We ran HISS on the (11-20) facet of BaOsF6 (R-3m) (7.5 Å film) and found that its conduction band minimum below the vacuum level is 4.14 eV.
When a neutral magnesium self-interstitial (Mg_i) in Sr2MgIr4Sb3 (P-4m2) (30-atom cell, from the pure elements) is calculated with DFT-LDA (remark: doubtful: it includes the strain energy of another functional's geometry), the E_form is 1.77 eV.
We ran mBEEF on the (010) facet of Au2Zn3 (Fdd2) (13.2 Å film) (remark: doubtful) and found that its electronic density of states near the Fermi level (within about 0.2 eV) is 0.261 states/eV per atom.
We ran r2SCAN meta-GGA on the (101) facet of La5PtZn4 (P4/mmm) (14.5 Å film) and found that its electronic density of states near the Fermi level (within about 0.2 eV) is 0.965 states/eV per atom.
We ran HISS on the (101) facet of Y2Sc4Sn3O2 (I4/mmm) (8.5 Å film) and found that its WF is 2.91 eV.
We ran r2SCAN meta-GGA on cadmium substituting for palladium (Cd_Pd) in ScZr2PdCu2Al3 (Amm2) (1 in 4) and found that its electronic density of states near the Fermi level (within about 0.4 eV) is 0.555 states/eV per atom.
We ran r2SCAN+SOC on a neutral titanium vacancy (V_Ti) in TiMo7 (P4/mmm) (32-atom cell, Mo-rich) (remark: doubtful: it includes the strain energy of another functional's geometry) and found that its E_form is 3.55 eV.
When NbVMo2Se6Te2 (Imm2) is calculated with optB88-vdW, the calculated bandgap energy is 0.00 eV.
We ran DFT (PBEsol) on Zr3Co2Ag (P4/mmm) (remark: doubtful: the cells may be in different spin or electronic states, so their differences needn't come from the stated change) and found that its electronic density of states near the Fermi level (within about 0.4 eV) is 1.127 states/eV per atom.
When the (11-20) surface of Be6NiZn (R-3m) (9.2 Å film) is calculated with r2SCAN meta-GGA, the γ_surf is 1.78 J m⁻².
When aluminum substituting for gallium (Al_Ga) in AgCd2GaTe4 (I-42m) (1 in 4) is calculated with DD-r2SCANH, the calculated largest energy gap near the Fermi level is 1.612 eV and the calculated energy gap between occupied and unoccupied states is 1.612 eV.
When the (110) facet of Hf5Mn4Ga (P4/mmm) (6.7 Å film) is calculated with HISS, the magnetization M is 1.11 μB per atom.
We ran DFT (PBEsol) on a neutral Ta vacancy in Mg3TiTa3N8 (R-3m) (30-atom cell) and found that its electronic density of states near the Fermi level (within about 0.4 eV) is 0.250 states/eV per atom.
When the (100) surface of CsCuBr3 (I4/mmm) (14.6 Å film) is calculated with DFT-LDA, the IP is 5.99 eV.
We ran MACE-MPA-0 (machine-learned potential) on Y3ScRu6Ni2 (R3m) and found that its bulk modulus K is 149 GPa.
When the (010) facet of MgAu3Zn4 (C2/m) (3.6 Å film) is calculated with HSE06 hybrid DFT (remark: doubtful: it includes the strain energy of another functional's geometry), the γ_surf is 1.01 J m⁻².
When barium substituting for strontium (Ba_Sr) in SrCu2B2O6 (I4/mcm) (1 in 4) is calculated with r2SCAN+D3(BJ) (remark: not the ground state), the M_tot per cell is 8 Bohr magnetons and the maximum atom-resolved spin moment is 0.669 Bohr magnetons.
When BaHfAs2O8 (P-3) is calculated with DFT (PBEsol), the elastic tensor component C13 is 28.41 GPa, the elastic tensor component C33 is 72.85 GPa, the elastic tensor component C44 is 36.44 GPa and the Poisson's ratio (Voigt–Reuss–Hill average) is 0.169.
When the (10-10) facet of HgBi2 (P-3m1) (15.6 Å film) is calculated with r2SCAN meta-GGA, the WF is 4.22 eV.
We ran HSE06 hybrid DFT on the (010) facet of Y2Se3 (C2/c) (18.0 Å film) and found that its average distance from each atom to its closest neighbor is 2.774 Å, its film thickness measured between the outermost atomic centers is 16.13 Å and its separation of the closest pair of atoms is 2.681 Å.
When a neutral niobium vacancy (V_Nb) in NbCoP (P31m) (27-atom cell, from the pure elements) is calculated with MS-PBEl (remark: doubtful: it includes the strain energy of another functional's geometry), the E_form is 1.77 eV.
We ran r2SCAN meta-GGA on the (11-20) facet of ordered AlP0.5Sb0.5 (R3m) (8.2 Å film) and found that its calculated bandgap energy is 1.18 eV.
When a neutral selenium vacancy (V_Se) (site 3 of 3) in La6PtSe5 (C2/m) (36-atom cell, from the pure elements) is calculated with r2SCAN+rVV10, the E_form is 5.32 eV.
When the (11-20) facet of Zr2AlC (R-3m) (9.9 Å film) is calculated with MACE-MPA-0 (machine-learned potential), the γ_surf is 2.06 J m⁻².
We ran HSE06 hybrid DFT on the (010) surface of RbNa2Bi (Pmmn) (10.8 Å film) and found that its calculated bandgap energy is 0.53 eV.
We ran WC on ScTiSi (P4/nmm) and found that its electronic density of states near the Fermi level (within about 0.2 eV) is 0.885 states/eV per atom.
When Zr3RuLiZn (I4/mmm) is calculated with DFT (PBEsol), the heat of formation is -0.22 eV atom⁻¹.
We ran DFT-LDA on germanium substituting for gallium (Ge_Ga) in CsGaS3 (P2_1/c) (1 in 8) and found that its M_tot per cell is 1 Bohr magnetons and its maximum atom-resolved spin moment is 0.263 Bohr magnetons.
When the (010) surface of TiCoP (Pnma) (5.3 Å film) is calculated with PET-OMat-S (machine-learned potential), the γ_surf is 2.37 J m⁻².
When MgAg5Zn (P4/mmm) is calculated with mBEEF, the electronic density of states near the Fermi level (within about 0.4 eV) is 0.298 states/eV per atom.
When the (11-20) facet of KTaO3 (R-3) (10.9 Å film) is calculated with rev-vdW-DF2, the conduction band minimum below the vacuum level is 2.16 eV.
We ran r2SCAN meta-GGA on Sc4AgCu2Al (R-3m) and found that its unit-cell parameter a is 4.694 Å and its c-axis lattice parameter is 23.16 Å.